Simulation summary

## Co2PdFe9 (P4/mmm)
DFT (PBEsol) results
remark: doubtful
DOS within ~0.4 eV of EF: 0.734 states/eV per atom

## Nb6Cr5Ni (Immm)
WC results
DOS within ~0.4 eV of EF: 0.957 states/eV per atom

## S6SeSn4Te (Pm)
r2SCAN+D3(BJ) results
DOS within ~0.4 eV of EF: 0.259 states/eV per atom

## Mn2C (Pnnm), spins parallel
DFT (PBEsol) results
DOS within ~0.4 eV of EF: 1.158 states/eV per atom
degree of spin polarisation around EF: 32.76 %
largest local magnetic moment (spin contribution): 1.288 μB

## CoPd2 (Cmcm), spins parallel
DFT (r2SCAN) results
DOS within ~0.4 eV of EF: 0.861 states/eV per atom
degree of spin polarisation around EF: -65.86 %
largest local magnetic moment (spin contribution): 2.239 μB

## Co2Ni2RuSi10 (R3m), at a pressure of 12 GPa
hybrid DFT (HSE06) results
DOS within ~0.4 eV of EF: 0.198 states/eV per atom

## Al7Nb2Ni2Ta (Cm), at a pressure of 16 GPa
rMS-RPBEl results
DOS within ~0.4 eV of EF: 0.541 states/eV per atom

## Cu7Co (I4/mmm)
DFT (PBEsol) results
DOS within ~0.4 eV of EF: 0.683 states/eV per atom
largest local magnetic moment (spin contribution): 1.180 μB

## In3PbRu2 (Pmna)
hybrid DFT (HSE06) results
DOS within ~0.4 eV of EF: 0.439 states/eV per atom

## Co7Cu5 (P3m1)
BLYP results
DOS within ~0.4 eV of EF: 0.848 states/eV per atom
degree of spin polarisation around EF: -49.56 %
largest local magnetic moment (spin contribution): 1.552 μB

## WMoC (Pca21), +1.6% uniaxial strain along [001], other dimensions held
DFT (r2SCAN) results
DOS within ~0.4 eV of EF: 0.511 states/eV per atom
total energy per atom referenced to zero strain: 5.139 meV atom⁻¹
uniaxial normal stress (compression negative): 8.188 GPa

## ordered ZrSe1.2Te0.8 (P-3m1)
SCAN+rVV10 results
DOS within ~0.4 eV of EF: 0.235 states/eV per atom

## BiIn2Se (Cmmm)
rev-vdW-DF2 results
DOS within ~0.4 eV of EF: 0.359 states/eV per atom

## LiFe2B2 (I4/mmm), on the lattice of MgFe2B2
hybrid DFT (HSE06) results
DOS within ~0.4 eV of EF: 0.300 states/eV per atom
largest local magnetic moment (spin contribution): 2.508 μB

## As2W (Pa-3)
WC results
DOS within ~0.4 eV of EF: 1.318 states/eV per atom

## Ca2Y4Au4ZnAgIn6 (Imm2)
DFT (r2SCAN) results
DOS within ~0.4 eV of EF: 0.348 states/eV per atom

## Ag2CoGeSe4 (Pmn21), spins 90° spiral
DFT (PBEsol) results
DOS within ~0.4 eV of EF: 0.472 states/eV per atom
largest local magnetic moment (spin contribution): 1.839 μB
total energy relative to the calculation initialised with parallel magnetic moments: -22.67 meV per Co atom

## AlMnNb (P63/mmc), alternating spin-up and spin-down (11-20) planes
DFT (r2SCAN) results
DOS within ~0.4 eV of EF: 0.663 states/eV per atom
largest local magnetic moment (spin contribution): 3.333 μB
energy relative to the FM-initialized state: 161.3 meV per Mn atom

## Co4GePd4Si3 (Pm)
hybrid DFT (HSE06) results
DOS within ~0.4 eV of EF: 0.232 states/eV per atom
degree of spin polarisation around EF: 6.91 %
largest local magnetic moment (spin contribution): 1.769 μB

## CaMnRuSi2 (I-4m2), ↑↑↓ spin order
DFT-LDA results
DOS within ~0.4 eV of EF: 0.742 states/eV per atom
degree of spin polarisation around EF: -6.09 %
largest local magnetic moment (spin contribution): 1.947 μB
energy relative to the ferromagnetically initialized state: 103.6 meV per Mn atom

## Co2Si3Ti3 (Cmcm), uniaxial strain ∥ [010]: -2.4%
DFT (r2SCAN) results
DOS within ~0.4 eV of EF: 0.748 states/eV per atom
total energy per atom referenced to zero strain: 5.756 meV atom⁻¹
uniaxial normal stress (compression negative): -5.368 GPa

## GeMn2Ni3 (P63/mmc)
HSE12s results
DOS within ~0.4 eV of EF: 0.343 states/eV per atom
degree of spin polarisation around EF: -48.94 %
largest local magnetic moment (spin contribution): 4.551 μB

## Ca4Cu8PbGeAs6 (I-42m)
vdW-DF results
DOS within ~0.4 eV of EF: 0.275 states/eV per atom

## Fe8MnNi3 (Pmmm), lattice fixed to that of MnFe8Pd3
DFT-LDA results
DOS within ~0.4 eV of EF: 1.190 states/eV per atom
degree of spin polarisation around EF: -39.47 %
largest local magnetic moment (spin contribution): 3.078 μB